Compound & Space group & System & Method & Calculated band gap [eV] \\
\hline
AgAlPbSe4 & I-4 & - & PBEsol & 0.28 \\
In7NAs3Sb3 & R3m & - & vdW-DF3-opt1 & 0.00 \\
MgCdSe2 & Amm2 & - & WC & 1.28 \\
Ti3NbC2N2 & R3m & -1.5% uniaxial strain along [11-20] & PBEsol & 0.00 \\